DFT results

Within r²SCAN+rVV10, a single Cu adatom on Cu(100) with a quarter monolayer of S (remark: the added element's arrangement is assumed) is found to have a nearest-neighbor Cu distance at the saddle point of the minimum-barrier hop of 2.27 angstrom, a height above the topmost atom of the clean surface at the saddle point of the lowest-barrier hop of 0.45 angstrom, a q_Bader at the saddle point of the easiest hop of 0.33 e and a magnitude of the adatom's Hirshfeld magnetic moment (spin only) at the easiest hop's transition state of 0.00 Bohr magnetons.